monoclinic HfO₂ (P21/c) alloyed with La and P at 3.12% and 3.12% of the metal sites, respectively, zero stress, one Hf₃₀LaPO₆₄ special quasirandom structure (SQS) by r2SCAN+rVV10 -> mean Z* of La 4.25 e, mean Z* of Hf 5.11 e, mean Z* of P 3.91 e, mean Z* of O -2.52 e
monoclinic Hf₀.₅Zr₀.₅O₂ (P21/c) alloyed with La and Ta at 6.25% and 6.25% of the metal sites, respectively, in-plane lattice fixed to the polar phase's (001) plane at +2% biaxial strain, most stable orientation of this phase, one Hf₁₄Zr₁₄La₂Ta₂O₆₄ special quasirandom structure by r2SCAN+rVV10 -> mean Z* of La 4.32 e, mean Z* of Hf 5.21 e, mean Z* of Zr 5.27 e, mean Z* of Ta 6.30 e, mean Z* of O -2.63 e